| Crystal | Symmetry | Functional | Remark | E_f [eV atom⁻¹] | observed |
|---|---|---|---|---|---|
| TiVZrHfO8 | Pm, No. 6 | GGA-PBE | doubtful: it includes the strain energy of another functional's geometry | -3.01 | - |
| NiPtGe2 | Pmn21, No. 31 | GGA-PBEsol | - | -0.42 | - |
| AgMg | Pm-3m, No. 221 | GGA-PBE | doubtful: it includes the strain energy of another functional's geometry | -0.23 | formation enthalpy = -9.2 kcal/mol, or -0.199 eV/atom (298 K) |
| SnNbS4 | P-3m1, No. 164 | LAK | doubtful: it includes the strain energy of another functional's geometry | -0.77 | - |
| In3Al3P4As2 | Cm, No. 8 | PET-MAD-S 1.6+D3(BJ) (machine-learned potential) | - | -0.49 | - |
| SnCs4S4 | P-43m, No. 215 | GGA-PBEsol | - | -1.02 | - |
| Cd6Zn2S3Se5 | Cm, No. 8 | r²SCAN | doubtful: it includes the strain energy of another functional's geometry | -0.78 | - |
| orpiment (diarsenic trisulfide) | - | PET-OMat-S (machine-learned potential) | doubtful: it includes the strain energy of another functional's geometry | -0.12 | formation enthalpy = -85.8 kJ/mol, or -0.178 eV/atom (α, orpiment, 298.15 K) |